According to r2SCAN on HSE06 geometries, Mg on Hf's site next to interstitial Li in monoclinic HfO2 (P21/c) (charge 0, spin 1/2, about C1 symmetry, nucleus: O with 1 Li at 2.18 Å, 2 Hf at 2.18 to 2.25 Å and 1 Mg at 2.26 Å, with the most spin) (remark: this charge is never the stable one) has a ¹⁷O quadrupolar coupling constant C_Q of -12.5 MHz and a Voronoi atomic spin population ρ of 0.711 electrons.
At the r2SCAN on HSE06 geometries level, the complex formed by magnesium on the hafnium site and yttrium on the hafnium site in HfZrO4 (#7) (polar orthorhombic phase, Hf and Zr in alternate (001) planes, charge 0, spin 1/2, about C1 symmetry, nucleus: O with 2 Zr at 2.09 to 2.10 Å, 1 O at 2.17 Å and 1 Hf at 2.63 Å, with the most spin) (remark: a lower, rearranged state exists) shows a ¹⁷O quadrupolar coupling constant C_Q of -9.05 MHz and a Voronoi atomic spin population ρ of 0.573 electrons.